| Compound | Symmetry | Method | Ratio of absorption cross-section to particle volume for a small sphere suspended in water at wavelengths of 400 to 700 nm [μm²/μm³] | Ratio of absorption cross-section to particle volume for a small sphere suspended in water at wavelengths of 700 to 1350 nm [μm²/μm³] |
|---|---|---|---|---|
| Ta2IrSi2 | C2/m | DFT (r2SCAN) | 11 | 4.2 |
| cubic RhPtCuIn | F4̄3m, no. 216 | DFT (r2SCAN) | 18 | 5.3 |
| trigonal PtSbSe | P3m1, no. 156 | DFT (r2SCAN) | 12 | 4.7 |
| Nb4Zn | C2/m | DFT (r2SCAN) | 13 | 3.3 |
| tetragonal Y₄ZnSe₃ | I4/mmm, no. 139 | DFT (r2SCAN) | 25 | 9.4 |
| Ba3In4Ge4 | Immm | DFT (r2SCAN) | 13 | 4.3 |
| monoclinic SrAu₃Si₂ | C2/m, no. 12 | DFT (r2SCAN) | 21 | 5.9 |
| monoclinic Cu₂AuZnAl | P2₁/m, no. 11 | DFT (r2SCAN) | 25 | 2.3 |
| tetragonal Pd₅Pt₄Ga₄ | I4/m, no. 87 | DFT (r2SCAN) | 20 | 5.1 |
| hexagonal Hf₃Zr₃RhBi₂ | P6̄2m, no. 189 | DFT (r2SCAN) | 15 | 4.3 |
| monoclinic La₄RhTe₂Se | P2/m, no. 10 | r2SCAN+rVV10 | 12 | 11 |
| tetragonal YCo₄Sn₂Ge₄ | I4̄2m, no. 121 | DFT (r2SCAN) | 9.7 | 3.0 |